DFT results

Q: What does rev-vdW-DF2 give for Ge2Si4Ta3 in C222 (remark: doubtful: it includes the strain energy of another functional's geometry)?
A: The ΔEf is -0.32 eV/atom.

Q: What does r²SCAN give for NRuV3 in Pm-3m?
A: The ΔEf is -0.64 eV/atom.

Task: estimate the r²SCAN result for Ti2WSi6 in C222.
Answer: ΔEf -0.47 eV/atom

Task: estimate the PBEsol result for C3Si2Zr in Imm2.
Answer: ΔEf -0.05 eV/atom

Q: What does vdW-DF2 give for Au2MgS4Si in Pmn21?
A: The ΔEf is -0.68 eV/atom.

Task: estimate the r2SCAN+rVV10 result for CaF6Re in R-3 (remark: doubtful: it includes the strain energy of another functional's geometry).
Answer: ΔEf -3.03 eV/atom

Q: What does PBEsol give for CaCu3Ti2 in P4/mmm?
A: The ΔEf is -0.02 eV/atom.

Q: What does HSE06 give for FeRhZr2 in P4/mmm (remark: doubtful)?
A: The ΔEf is -0.51 eV/atom.